DFT results

Nb on Rh's site at the 1/2⟨110⟩ edge dislocation in Rh [Fm-3m] (Burgers vector 1/2⟨110⟩, line along ⟨112⟩, glide plane (111), one defect per 9.3 Å of line) was studied in DFT (PBEsol), where its Nb nearest-neighbour distance in bulk equals 2.68 angstrom and its Löwdin charge of Nb in the bulk equals 0.24 e.